1. InMg3Pd2 [P4/mmm, No. 123], (110) surface, 8.7 Å thin film: DFT-HSE06 density of states within about 0.2 eV of the Fermi level 0.362 states/eV per atom
2. PdTa [P4/nmm, No. 129], (110) surface, 11.6 Å thin film: DFT-HSE06 density of states within about 0.2 eV of the Fermi level 0.551 states/eV per atom
3. B2CaPt6 [P6/mmm, No. 191], (10-11) surface, 3.6 Å thin film: DFT-PBEsol density of states within about 0.2 eV of the Fermi level 0.500 states/eV per atom
4. ordered Sr0.5Ca1.5Zn [P4/mmm, No. 123], (101) surface, 14.3 Å thin film: DFT-HSE06 (remark: doubtful) density of states within about 0.2 eV of the Fermi level 0.804 states/eV per atom
5. delafossite CoO2Pd [R-3m, No. 166], (11-20) surface, 5.6 Å thin film: DFT (LDA) density of states within about 0.2 eV of the Fermi level 0.729 states/eV per atom, spin polarisation near the Fermi level -36.12 %, largest spin moment on one atom 1.316 μB
6. Ni5Pd [P-3m1, No. 164]: r²SCAN+rVV10 density of states within about 0.2 eV of the Fermi level 1.251 states/eV per atom, spin polarisation near the Fermi level -75.28 %, largest spin moment on one atom 0.852 μB
7. Ni5Rh4 [I4/mmm, No. 139], (100) surface, 11.6 Å thin film: DFT-HSE06 (remark: doubtful: the cells may be in different spin or electronic states, so their differences needn't come from the stated change) density of states within about 0.2 eV of the Fermi level 0.295 states/eV per atom, spin polarisation near the Fermi level -19.55 %
8. Nb6Ti2Zr [C2/m, No. 12]: r²SCAN+SOC density of states within about 0.2 eV of the Fermi level 1.557 states/eV per atom
9. Rh3Ni [Pmmm]: DFT-PBEsol density of states within about 0.2 eV of the Fermi level 1.553 states/eV per atom, mean Fermi velocity 2.817 10⁵ m/s, shear modulus (Hill average) 142.7 GPa, Young's modulus (Hill average) 365.7 GPa, Poisson's ratio (Hill average) 0.282, longitudinal speed of sound in a polycrystal 6.277 km/s
10. Ga3Mg4Pt2, (100)-oriented film, thickness t ≈ 14 Å (ordered-cell indices), Al substitution at the outermost Mg sites: DFT-HSE06 density of states within about 0.2 eV of the Fermi level 0.275 states/eV per atom
11. Pt2W [Immm, No. 71], (010) surface, 9.9 Å thin film: DFT-r2SCAN density of states within about 0.2 eV of the Fermi level 0.754 states/eV per atom
12. Nb2Si6Ti [C222, No. 21], (001) surface, 6.6 Å thin film: r²SCAN+SOC density of states within about 0.2 eV of the Fermi level 0.873 states/eV per atom
13. AlAu4 [Cmmm, No. 65], (010) surface, 19.5 Å thin film: DFT-PBEsol density of states within about 0.2 eV of the Fermi level 0.303 states/eV per atom
14. FeGaMnV [F-43m, No. 216], (110) surface, 4.0 Å thin film: r²SCAN+rVV10 (remark: doubtful) density of states within about 0.2 eV of the Fermi level 0.660 states/eV per atom, spin polarisation near the Fermi level -6.68 %, largest spin moment on one atom 3.720 μB
15. Mo4NbW2 [Fmmm, No. 69], (110) surface, 6.4 Å thin film: r²SCAN+SOC density of states within about 0.2 eV of the Fermi level 0.850 states/eV per atom
16. NiPdSb [F-43m, No. 216], (110) surface, 8.3 Å thin film: DFT-HSE06 density of states within about 0.2 eV of the Fermi level 0.525 states/eV per atom
17. SrMgAg [P4/nmm], (100) surface, 11.3 Å film: rev-vdW-DF2 density of states within about 0.2 eV of the Fermi level 0.630 states/eV per atom
18. AgBrCl [Cm, No. 8], free-standing 2D crystal, 4 ML: rVV10 density of states within about 0.2 eV of the Fermi level 0.704 states/eV per atom
19. CrF6Sr [R-3m, No. 166]: DFT-PBEsol density of states within about 0.2 eV of the Fermi level 0.862 states/eV per atom, spin polarisation near the Fermi level 100 %, largest spin moment on one atom 1.603 μB
20. AlBaGa3 [I4mm, No. 107], (100) surface, 9.1 Å thin film: WC density of states within about 0.2 eV of the Fermi level 0.548 states/eV per atom
21. CuSb2Yb, (100)-oriented film, thickness ≈ 13 Å: MS-B86bl density of states within about 0.2 eV of the Fermi level 0.472 states/eV per atom
22. AgAlHfPd [F-43m, No. 216], (110) surface, 11.4 Å thin film: r²SCAN+D3(BJ)-ATM+SOC density of states within about 0.2 eV of the Fermi level 0.498 states/eV per atom
23. Ca2Rh2Sb [C2/c, No. 15], (100) surface, 4.8 Å thin film: DFT-HSE06 density of states within about 0.2 eV of the Fermi level 0.420 states/eV per atom
24. AlNi2Ti2 [P4/mbm, No. 127]: DFT-PBEsol density of states within about 0.2 eV of the Fermi level 0.650 states/eV per atom
25. BiInO2, (10-10)-oriented film, thickness t ≈ 9 Å (ordered-cell indices), As substitution at the outermost Bi sites: DFT-r2SCAN density of states within about 0.2 eV of the Fermi level 0.199 states/eV per atom
26. As3Sc2Ti [I4/mmm, No. 139]: MVS density of states within about 0.2 eV of the Fermi level 0.408 states/eV per atom
27. AuNiSbSn [P3m1, No. 156]: HISS+SOC density of states within about 0.2 eV of the Fermi level 0.319 states/eV per atom, mean Fermi velocity 9.224 10⁵ m/s
28. RuSn3Y [I4mm, No. 107], (100) surface, 9.3 Å thin film: DFT-PBEsol (remark: doubtful: the cells may differ in a second way, such as a distortion that only some of them made, so their differences needn't come from the stated change) density of states within about 0.2 eV of the Fermi level 0.563 states/eV per atom
29. MoRhTaTi [F-43m, No. 216], (110) surface, 8.8 Å thin film: r²SCAN+SOC density of states within about 0.2 eV of the Fermi level 0.646 states/eV per atom
30. InSb2Zr [Amm2, No. 38], (010) surface, 4.0 Å thin film: DFT-PBEsol density of states within about 0.2 eV of the Fermi level 0.780 states/eV per atom
31. V2Ti2O7 [C2/m], (010) surface, 8.6 Å film: DFT-r2SCAN density of states within about 0.2 eV of the Fermi level 0.385 states/eV per atom, spin polarisation near the Fermi level 100 %, largest spin moment on one atom 1.804 μB
32. Hf2PdPt3 [P4mm, No. 99]: HSE12s density of states within about 0.2 eV of the Fermi level 0.455 states/eV per atom